First-principles data

[r2SCAN+rVV10] (20-1)-oriented C8H14N2O9Sr surface (space group C2/c, monoclinic), top layer O (out of H2O), then C, C, H2O, HO2, C, H, N, HO, C, SrC2H4O, C, HO, N, H, C, HO2, H2O, C, C, H2O and HO2, from the bulk band edges: electron affinity = 1.83 eV
[HSE06] C5H9Cl5MoNO2 (space group P21), (100) surface, ending in H over H, half a plane of H, 2 C, half a plane of H, OH and Cl, from the bulk band edges: electron affinity = 3.34 eV